Simulation summary

When one CO2 molecule in amorphous SiO2 (at one cell's bottleneck, in a ring of 9 Si and 9 O atoms, centred 2.19 Å from the nearest atom of the undisturbed glass, closest contact C to O 2.53 Å) is calculated with r²SCAN on r²SCAN+rVV10 geometries (remark: not checked against measurements; a learned potential made the glass), the permeation energy barrier ΔE_perm (top of the easiest pathway through the glass, with the free gas as zero) is 1.00 eV and the activation energy for diffusion, from the most stable site to the top of the easiest path through the glass is 1.27 eV.
We ran r²SCAN+rVV10 on one Ne atom in carbon-doped oxide (SiCOH) with two CH3 for every three Si (amorphous Si27C18O45H54 model) (at the bottleneck of one simulation cell, centered 1.88 Å from the nearest atom of the unperturbed glass, shortest guest–host contact Ne···H 2.09 Å) (remark: not checked against measurements; the glass is a bond-switching model) and found that its permeation energy barrier ΔE_perm (top of the easiest pathway through the glass, with the free gas as zero) is 0.20 eV, its activation energy for diffusion, from the most stable site to the top of the easiest path through the glass is 0.34 eV and its ZPVE contribution to the permeation energy barrier is 0.02 eV.